SiC (space group F-43m), recoiling C atom, 20.6 eV PKA bonded to 4 Si, 184-atom supercell, 0 K, recoil along [0.17 -1 0.01], 48° from the direction to a bonded neighbor, impact parameter 0.7 Å relative to the C atom 4.3 Å ahead, single trajectory by r2SCAN (remark: not checked against measurements) → stored energy of the relaxed damage 11.51 eV
Al2O3, recoiling O atom, corundum structure, bonded to 4 Al, 190-atom cell at 0 K, kicked along [-0.2 -0.8 1 -0.17], 61° from pointing at a bonded neighbour, on a line that passes 0.9 Å from the Al atom 3.1 Å ahead by r²SCAN molecular dynamics (remark: not checked against measurements) → stored energy of the relaxed damage for a recoil energy of 24.8 eV 11.40 eV
AlN (space group P6_3mc), recoiling Al atom, wurtzite phase, primary knock-on atom with 4 N nearest neighbors, 192-atom simulation cell, T = 0 K, initial velocity along [0.91 -0.22 -0.69 -1], 48° from the vector to a nearest neighbor, aimed 0.9 Å wide of the N atom 4.3 Å ahead, one 42.8 eV recoil event by HSE06 on r²SCAN geometries (remark: not checked against measurements) → stored energy of the relaxed damage 11.34 eV
SiGe (space group F-43m), recoiling Si atom, PKA bonded to 4 Ge, 144-atom supercell, T = 0 K, recoil about 3° off [111] and 3° from the direction to a bonded neighbor, impact parameter 0.1 Å with the Ge atom 2.4 Å ahead, single trajectory at a PKA energy of 15.7 eV by HSE06 on r²SCAN geometries (remark: not checked against measurements) → stored energy of the relaxed damage 7.13 eV
MgO (space group Fm-3m), recoiling O atom, bonded to 6 Mg, 184-atom cell at 0 K, kicked about 3° off [100], 3° from pointing at a bonded neighbour, on a line that passes 0.1 Å from the Mg atom 2.1 Å ahead by r²SCAN molecular dynamics (remark: not checked against measurements) → stored energy of the relaxed damage for a recoil energy of 106 eV 9.91 eV
Si3N4, recoiling N atom, β-Si3N4 structure type, one 17.2 eV recoil event along [-0.01 0.26 -0.26 -1] from a site on a threefold rotation axis with 3-fold silicon coordination, directed 64° away from a bonded neighbour, nitrogen atom 2.4 Å ahead lying 1.5 Å off the initial line of flight, 182-atom supercell at 0 K by PBEsol on r²SCAN geometries (remark: not checked against measurements) → stored energy of the relaxed damage 7.78 eV
C (space group Fd-3m), recoiling C atom, bonded to 4 C, 184-atom cell at 0 K, kicked about 3° off [110], 37° from pointing at a bonded neighbour, on a line that passes 0.1 Å from the C atom 2.5 Å ahead, one trajectory after a recoil of 61.6 eV by PBEsol on r²SCAN geometries (remark: not checked against measurements; run without spin, though a magnetic state lies lower) → stored energy of the relaxed damage 24.40 eV
SiO2, recoiling O atom, low-quartz structure, supercell of 180 atoms at 0 K, struck atom bound to 2 Si and launched with 22.6 eV along [-0.02 0.02 0.01 -1], 43° from the vector to a bonded atom, Si at forward distance 1.2 Å and lateral offset 1.1 Å, one simulation by RPBE on r²SCAN geometries (remark: not checked against measurements) → stored energy of the relaxed damage 9.17 eV
HfO2, recoiling O atom, monoclinic baddeleyite structure, axes a < b < c, β = 99°, bonded to 3 Hf, 192-atom cell at 0 K, kicked about 3° off the line of one of its bonds, away from that neighbour, 33° from pointing at a bonded neighbour, 112° from the c axis, on a line that passes 1.0 Å from the O atom 2.3 Å ahead, one trajectory after a recoil of 29.7 eV by r2SCAN (remark: not checked against measurements) → stored energy of the relaxed damage 4.83 eV
Si2N2O, recoiling O atom, 200-atom sinoite supercell with a > b > c at 0 K, struck atom 2-fold coordinated by Si, momentum along [0.31 -1 -0.4], at 80° to the direction of a bonded atom, initial line of flight passing 0.8 Å from the N atom 4.1 Å ahead by r²SCAN molecular dynamics (remark: not checked against measurements) → stored energy of the relaxed damage for a recoil energy of 13.1 eV 7.38 eV, stored energy of the relaxed damage for a recoil energy of 14.3 eV 7.39 eV
GaAs (space group F-43m), recoiling As atom, PKA bonded to 4 Ga, 144-atom supercell, T = 0 K, recoil about 3° off [-1-1-1] and 3° from the direction to a bonded neighbor, impact parameter 0.1 Å with the Ga atom 2.5 Å ahead, single trajectory at a PKA energy of 10.9 eV by HSE06 on r²SCAN geometries (remark: not checked against measurements) → stored energy of the relaxed damage 5.50 eV